Simulation summary

According to CCSD(T)//ωB97X-D3(BJ), the gas-phase dissociative ionization e⁻ + RhCp(PH3) → RhCp⁺ + PH3 + 2 e⁻ (remark: not checked against measurements; a ground state's spin is unsure) has a reaction threshold energy from thermochemistry at 0 K of 8.09 eV.